{"formula": "isolated slab with 6 metal-atom layers built from bulk ferroelectric Pca21 Hf0.5Zr0.5O2 in the (100) orientation", "case": "polar axis c, Hf and Zr in alternating planes, 1×2 cell, bare, doped with 1 Ba for Hf and 1 O vacancy per 51 Å² cell, dopants in the outermost cation layer at the face with the lower vacuum level before doping", "xc": "PBEsol on r2SCAN+rVV10 geometries", "remark": "not checked against measurements", "solution energy (taking up rock-salt BaO and giving off monoclinic HfO2) [eV per Ba]": -1.286, "change on doping in the vacuum-level step (face with the higher vacuum level before doping minus face with the lower vacuum level before doping) [eV]": 1.77}